First-principles data

At the SOGGA level, trigonal Ir2LaO6 (#162) shows a density of states within about 0.4 eV of the Fermi energy of 0.626 states/eV per atom, a spin polarization near EF of -12.99 % and a highest spin magnetic moment among all atomic sites of 0.807 Bohr magnetons.